{"compound": "Ge1 S4 Sb2", "space_group": "I-4m2", "system": "at 1 GPa", "method": "WC", "theoretical band gap [eV]": 0.00}